formula  case  functional  shortest bond from adsorbate Ru to surface Ru [Å]  shortest bond from adsorbate C to surface Ru [Å]  shortest bond from adsorbate O to surface Ru [Å]  longest Ru-C bond length within the adsorbate [Å]  longest C-C bond length within the adsorbate [Å]  C-O bond length within the adsorbate [Å]
Ru(dmbd)(CO) adsorbed on Ru(10-11)  dmbd: 2,3-dimethylbutadiene  rev-vdW-DF2  2.56  2.11  2.22  2.41  1.52  1.24